First-principles data

| compound | case | theory | remark | activation energy relative to the separately adsorbed reactants [eV] |
|---|---|---|---|---|
| surface reaction RuF5* + H* ⟶ RuF4* + HF* on the Ru(0001) slab | - | optB88-vdW//rev-vdW-DF2 | the same calculation in rev-vdW-DF2 missed its lab check; probably too high; only an estimate, as no saddle converged | 1.42 |
| step MoO2Cl2* + B* → MoO2Cl* + BCl* on Mo(110) with a preadsorbed B coverage of 23.2 nm⁻² | slab area 1.12 × 10⁻¹⁴ cm² per cell | RPBE//rev-vdW-DF2 | the barrier may be far too high, as the path may not begin at the reactant's lowest pose | 1.87 |